Computed values

Compound & Symmetry & Case & Theory & Remark & Formation energy E_f [eV] \\
\hline
BC2N & Pmm2 & neutral C vacancy (next to 2 B and 2 C), 32-atom cell, from the pure elements & DFT-LDA & doubtful: it includes the strain energy of another functional's geometry & 5.76 \\
ZnGeCSe & I212121 & Se_C⁰ center, 32-atom cell, chemical potentials of the pure elements & PW91 & doubtful: it includes the strain energy of another functional's geometry & 0.53 \\
GeSb2Se4 & R-3m & Se_i⁰ center, 28-atom cell, chemical potentials of the pure elements & SCAN & doubtful: it includes the strain energy of another functional's geometry & 1.92 \\
ordered Sb2Te2.5Se0.5 & P1 & Te_i⁰ center, 30-atom cell, chemical potentials of the pure elements & MACE-MPA-0+D3(BJ) (machine-learned potential) & - & 1.70 \\
tetragonal ZrOS & P4/nmm & H_i⁰ center, 48-atom cell, chemical potentials of the pure elements & r2SCAN meta-GGA & - & 2.25 \\
rhombohedral BiFeO3 & R3c & neutral Fe-on-Bi antisite, 30-atom cell, from the pure elements & DFT-LDA & doubtful: it includes the strain energy of another functional's geometry & 1.45 \\
Mg2GaAl3O8 & Cm & V_O⁰ center (site 1 of 8), 28-atom cell, chemical potentials of the pure elements & MACE-MPA-0 (machine-learned potential) & - & 7.06 \\
Sn4S5Se3 & R3m & neutral S-on-Sn antisite (next to 3 S and 3 Se), 24-atom cell, from the pure elements & DFT (PBEsol) & - & 2.35 \\